Computed values

formula & symmetry & measured & functional & result \\
\hline
A15 Nb3Ge & Pm-3n & - & r²SCAN & ΔEf -0.33 eV/atom \\
NaOH·H2O & Pbca & density = 1710 kg/m³, or 1.71 g/cm³ & r2SCAN+rVV10 & volumetric mass density 1.89 g/cm3; energy above the convex hull of competing phases -13 meV/atom; E_coh 3.60 eV/atom \\